Computed values

## AlCuSc₂O₅ in P3m1
r2SCAN+rVV10 results
E_f: -2.8 eV atom⁻¹

## PdCo6 in C2/m
PET-OMat-S (machine-learned potential) results
E_f: 0.0 eV atom⁻¹

## TaIr3 in I4/mmm
RPA@r2SCAN results
E_f: -0.7 eV atom⁻¹

## Na2CdSiSe4 in I-42m
hybrid DFT (HSE06) results
E_f: -0.9 eV atom⁻¹

## GaIn₃N₂As₂ in Cm
DFT (r2SCAN) results
E_f: -0.2 eV atom⁻¹

## GaPdRhMn in F4̄3m
PET-OMat-S (machine-learned potential) results
E_f: -0.5 eV atom⁻¹

## InFeY₃S₇ in P6₃
DFT (r2SCAN) results
E_f: -1.7 eV atom⁻¹

## AgNaO₂ in Pmmm
DFT (PBEsol) results
E_f: -0.7 eV atom⁻¹